Compound, Space group, Method, Remark, Formation energy per atom [eV/atom]
calcium strontium silicide CaSrSi, Pnma, LDA, doubtful: it includes the strain energy of another functional's geometry, -0.41